HSE06 (partly with r2SCAN force constants) + T-matrix and Boltzmann transport predicts that substitutional P on the C site in 4H-silicon carbide (1×10²⁰ cm⁻³ defects of charge +1 on quasi-cubic C sites of the 4H lattice, mean over crystal directions, ignoring scattering by free carriers) (remark: the same calculation in r2SCAN missed its lab check on dopants that give free carriers; the defect's scattering is probably a little low) has a reduction of the lattice thermal conductivity at 300 K of 34 % and an added thermal resistivity at 300 K of 1.1 m K/kW.